Simulation summary

Tb2MgCu6Al9 [P6/mmm] by phonons alone in r2SCAN, at 300 K => electron MFP at 300 K from r²SCAN 16.9 nm